DFT results

formula  symmetry  case  theory  remark  result
tetragonal VAu6Ag  #123  neutral Vac_Au (next to 8 Au and 4 V), 32-atom supercell, referenced to the pure elements  r2SCAN+rVV10  doubtful: it includes the strain energy of another functional's geometry  formation energy 1.15 eV
tetragonal CuBO2  #122  (110) surface plane, 15.2 Å slab  HSE06  -  mean NN distance 1.609 Å; film thickness (nucleus to nucleus) 14.61 Å; minimum atomic pair distance r_min 1.329 Å
tetragonal TaCu5  #123  (110) surface plane, 3.8 Å slab  HSE06  -  DOS near EF (about ±0.2 eV) 0.518 states/eV per atom
SrPt4Ga2Al  R-3m  Na substituting for Sr, 1 in 4  HSE06  doubtful: it includes the strain energy of another functional's geometry  substitutional energy 1.81 eV
monoclinic Y2IrSi2  #12  Ag_Ir, substitution level 1/6  HSE12  -  DOS near EF (about ±0.4 eV) 0.408 states/eV per atom
TiNb3Al8  Cm  -  PBEsol  -  mean atomic volume 15.8 A^3/atom
SrIr2In2  P4/nmm  (100) surface, 6.7 Å film  HSEsol  doubtful: it includes the strain energy of another functional's geometry  γ_surf 1.21 J/m^2
tetragonal YbRu2Si2  #139  neutral V_Yb, calculated in a cell of 25 atoms  revTPSS  -  DOS near EF (about ±0.4 eV) 0.477 states/eV per atom
hexagonal Ru5Ni3  #187  -  HSE06  -  calculated E_gap 0.00 eV
tetragonal AcZnAsO  #129  (100) surface plane, 6.2 Å slab  PBEsol  -  conduction band minimum below the vacuum level 2.99 eV
cubic MoCo2Al  #225  (110) surface plane, 10.3 Å slab  PBEsol  -  DOS near EF (about ±0.2 eV) 0.765 states/eV per atom; spin polarization around the Fermi energy 17.94 %; largest local spin magnetic moment μ_spin 1.118 μB
Ge4Si11C  Pm  P substituting for Si (site 9 of 11), 1 in 22  r2SCAN  -  DOS near EF (about ±0.4 eV) 0.112 states/eV per atom
double perovskite MgLa2PtO6  -  -  DD-RSH-CAM  -  calculated largest energy gap near the Fermi level 5.282 eV; calculated gap between the highest occupied and lowest unoccupied levels 5.282 eV
orthorhombic CsRbHgSn  #38  neutral V_Hg, calculated in a cell of 32 atoms  r2SCAN  -  average displacement of first-nearest-neighbor atoms away from the defect site -1.196 Å; max. displacement of host atoms 1.324 Å
In2Te3 (indium(III) telluride)  -  Al_In (site 1 of 2) in a sheet, substitution level 1/14  HSE06  -  calculated largest energy gap near the Fermi level 1.461 eV; calculated gap between the highest occupied and lowest unoccupied levels 1.461 eV
monoclinic ordered Ta0.5Nb0.5P  #7  Sb_P (next to 1 Nb and 5 Ta), substitution level 1/16  r2SCAN  -  calculated gap between the highest occupied and lowest unoccupied levels 0.000 eV
tetragonal Co2Pt  #139  (110) surface plane, 7.4 Å slab  HSE06  -  net magnetization 1.54 Bohr magnetons per atom
Hf2NbS3Te3  P3m1  Sb substituting for Te (site 2 of 3), 1 in 12  OFR2  doubtful: it includes the strain energy of another functional's geometry  substitutional energy 1.22 eV
B2 nickel monoaluminide  #221  Be_Ni, substitution level 1/16  r2SCAN  -  DOS near EF (about ±0.4 eV) 0.389 states/eV per atom
orthorhombic Nb8Fe  #69  (010) surface plane, 4.8 Å slab  HISS  doubtful: it includes the strain energy of another functional's geometry  γ_surf 2.67 J/m^2
tetragonal Sr2FeMoO6 (SFMO)  #87  (100) surface plane, 5.5 Å slab  PBEsol+SOC  -  net magnetization 0.40 Bohr magnetons per atom
monoclinic Fe5Sn  #12  (110) surface plane, 14.2 Å slab  r2SCAN  -  γ_surf 2.23 J/m^2
SrAgAl6  P4/mmm  Zn substituting for Ag, 1 in 4  PBEsol  -  substitutional energy 0.38 eV
hexagonal MoAl5  #182  vanadium substitutional on molybdenum, substitution level 1/6  PBEsol  -  DOS near EF (about ±0.4 eV) 0.234 states/eV per atom